{"formula": "MoSiO₅", "sg": "#85", "xc": "HSE06", "calculated VBM–CBM gap [eV]": 3.74}